Ge2Si (space group Cm, #8), Mn incorporated on the Si sublattice, 1 out of 10
functional: DFT (LDA)
remark: doubtful: it includes the strain energy of another functional's geometry
substitutional energy: 2.18 eV

Na2LiF3 (space group P-3m1, #164), (10-10) surface, 11.0 Å slab
functional: HSE06@PBE
theoretical band gap E_g: 7.19 eV

ScNbInC (space group P63mc), neutral Nb-on-In antisite, 32-atom cell
functional: DFT-r2SCAN
N(E) within ~0.4 eV of E_F: 0.472 states/eV per atom

TiAl4 (space group C2/m, #12)
functional: DFT-PBEsol
N(E) within ~0.4 eV of E_F: 0.602 states/eV per atom